Computed values

## C20H18 (C2), +3.6% biaxial strain in the (001) plane
HSE06+D3 results
calculated energy gap: 3.99 eV

## hexagonal titanium carbide (P6$_{3}$/mmc, No. 194), under an applied pressure of 6 GPa
PBEsol results
calculated energy gap: 0.00 eV